Calculated properties

Crystal, Symmetry, Functional, Result
CsIrV2O8, "P-3, No. 147", DFT (r2SCAN), DOS at E_F with SOC 0.13 per eV per atom
Hf5Ti, "P-62m, No. 189", DFT (r2SCAN), DOS at E_F with SOC 0.70 per eV per atom; cohesive energy E_c including the spin-orbit interaction 5.77 eV atom⁻¹
Ca4NiSn8, Pmm2, DFT (r2SCAN), DOS at E_F with SOC 0.50 per eV per atom
HfTcCoSn, "F-43m, No. 216", DFT (r2SCAN), DOS at E_F with SOC 0.03 per eV per atom
Ti6SiTe2, "P-62m, No. 189", DFT (r2SCAN), DOS at E_F with SOC 0.67 per eV per atom
Zr2GeTe, "R3m, No. 160", DFT (r2SCAN), DOS at E_F with SOC 0.09 per eV per atom
Ca6Bi2PS, P21/c, r2SCAN+rVV10, DOS at E_F with SOC 0.27 per eV per atom
CoPtS4, "P2/m, No. 10", r2SCAN+rVV10, DOS at E_F with SOC 0.24 per eV per atom; cohesive energy E_c including the spin-orbit interaction 4.19 eV atom⁻¹
BaZnSb2, "I4/mmm, No. 139", r2SCAN+rVV10, DOS at E_F with SOC 0.16 per eV per atom
YIrAsO, "P4/nmm, No. 129", DFT (r2SCAN), DOS at E_F with SOC 0.26 per eV per atom
Ba8Sn2Bi, "C2/m, No. 12", DFT (r2SCAN), DOS at E_F with SOC 0.30 per eV per atom
Yb2O2Te, "P-3m1, No. 164", DFT (r2SCAN), DOS at E_F with SOC 2.81 per eV per atom
MgHf3Rh4, "R-3m, No. 166", DFT (r2SCAN), DOS at E_F with SOC 0.76 per eV per atom; cohesive energy E_c including the spin-orbit interaction 6.01 eV atom⁻¹
CaYAu5Ga2, "P4/mmm, No. 123", DFT (r2SCAN), DOS at E_F with SOC 0.41 per eV per atom
Au3InSn3, R-3, DFT (r2SCAN), DOS at E_F with SOC 0.39 per eV per atom
MgTa5C6, "C2/m, No. 12", DFT (r2SCAN), DOS at E_F with SOC 0.23 per eV per atom; cohesive energy E_c including the spin-orbit interaction 7.65 eV atom⁻¹
Li2HfPd2, "I4/mmm, No. 139", DFT (r2SCAN), DOS at E_F with SOC 0.45 per eV per atom
LiTlPaS4, "P2_1/m, No. 11", DFT (r2SCAN), DOS at E_F with SOC 0.10 per eV per atom
Li3Pa2ZrSe6, "C2/m, No. 12", DFT (r2SCAN), DOS at E_F with SOC 0.46 per eV per atom
SrScPt2Ga, "I-4m2, No. 119", DFT (r2SCAN), DOS at E_F with SOC 0.52 per eV per atom
Eu2Pt2In, "C2/c, No. 15", DFT (r2SCAN), DOS at E_F with SOC 1.02 per eV per atom
Ti4IrBi2, I4/mcm, DFT (r2SCAN), DOS at E_F with SOC 0.42 per eV per atom
ZrIrGa, "Pnma, No. 62", DFT (r2SCAN), DOS at E_F with SOC 0.50 per eV per atom
SrLa2Te3, "P-3m1, No. 164", r2SCAN+rVV10, DOS at E_F with SOC 0.44 per eV per atom
ReTcO6, "Fm-3m, No. 225", DFT (r2SCAN), DOS at E_F with SOC 0.24 per eV per atom
Hf4AuSiC2, "P-6m2, No. 187", DFT (r2SCAN), DOS at E_F with SOC 0.42 per eV per atom
Ba2Pt3SbO12, "R-3m, No. 166", DFT (r2SCAN), DOS at E_F with SOC 0.36 per eV per atom
Hf4V3Mn5, "Amm2, No. 38", DFT (r2SCAN), DOS at E_F with SOC 0.56 per eV per atom; cohesive energy E_c including the spin-orbit interaction 4.69 eV atom⁻¹
RbCr2HfO8, "C2/m, No. 12", r2SCAN+U, DOS at E_F with SOC 0.24 per eV per atom
CrFe2Ir, "I-4m2, No. 119", DFT (r2SCAN), DOS at E_F with SOC 0.64 per eV per atom; cohesive energy E_c including the spin-orbit interaction 4.86 eV atom⁻¹
AuNb8Se20, C2/m, r2SCAN+rVV10, DOS at E_F with SOC 0.32 per eV per atom
AgPdTe, "F-43m, No. 216", DFT (r2SCAN), DOS at E_F with SOC 0.48 per eV per atom